[r2SCAN meta-GGA] Ga3 Hf1 Ti2 (P-3m1): density of states within about 0.2 eV of the Fermi level = 0.818 states/eV per atom
[r2SCAN meta-GGA] Ba1 Cu2 Mg2 (I4/mmm), using the CaMg2Cu2 cell parameters: density of states within about 0.2 eV of the Fermi level = 0.499 states/eV per atom
[LAK] Nb1 Pd4 (I4/m), (001) biaxial strain, ε = -1.5%: density of states within about 0.2 eV of the Fermi level = 0.692 states/eV per atom
[r2SCAN meta-GGA] Ta2 Ti1 W3 (Cmmm): density of states within about 0.2 eV of the Fermi level = 1.013 states/eV per atom, Drude plasma energy (mean over directions) = 6.711 eV, resistivity times mean free path, ρλ (mean over directions) = 6.600 10⁻¹⁶ Ω m²
[HSE06 hybrid DFT] Au1 Cu1 Pd2 V6 (Amm2), uniaxial ε_[001] = -3%, ε⊥ = 0: density of states within about 0.2 eV of the Fermi level = 0.531 states/eV per atom, energy relative to the unstrained cell = 9.179 meV/atom, uniaxial stress, positive in tension = -7.444 GPa
[MGGAC] Ga2 In1 N4 Sb1 (R3m): density of states within about 0.2 eV of the Fermi level = 0.298 states/eV per atom
[r2SCAN meta-GGA] B6 Sc2 W1 (P6/mmm): density of states within about 0.2 eV of the Fermi level = 0.113 states/eV per atom, shear modulus (Hill average) = 236.5 GPa, Young's modulus (Hill average) = 536.8 GPa, elastic constant C11 = 607.6 GPa, elastic constant C12 = 49.81 GPa, elastic constant C13 = 124.1 GPa
[r²SCAN+rVV10] Fe1 Si2 (Fm-3m), (111) biaxial strain, ε = -1%: density of states within about 0.2 eV of the Fermi level = 0.827 states/eV per atom, mean Fermi velocity = 4.256 10⁵ m/s, energy relative to the unstrained cell = 1.559 meV/atom, mean in-plane stress, positive in tension = -1.917 GPa
[optPBE-vdW] GeSb2Se2Te2 (R-3m): density of states within about 0.2 eV of the Fermi level = 0.097 states/eV per atom
[vdW-DF3-opt1] MoRu3 (P63/mmc): density of states within about 0.2 eV of the Fermi level = 0.939 states/eV per atom
[WC] Ag3 Pd1 Ti4 (P4/mmm): density of states within about 0.2 eV of the Fermi level = 1.237 states/eV per atom
[r²SCAN+SOC] Ru4CuAl5 (P-6m2): density of states within about 0.2 eV of the Fermi level = 0.435 states/eV per atom
[HSE06 hybrid DFT] Mo2 P1 Sn1 (Pmn21): density of states within about 0.2 eV of the Fermi level = 0.538 states/eV per atom
[DFT-LDA] Ir1 Ti1 V2 (P42/mmc): density of states within about 0.2 eV of the Fermi level = 0.797 states/eV per atom
[DFT-LDA] C1 Hf1 N3 Nb3 (Pm-3m): density of states within about 0.2 eV of the Fermi level = 0.442 states/eV per atom
[rSCAN] ScTi2PdN (I4/mcm): density of states within about 0.2 eV of the Fermi level = 0.474 states/eV per atom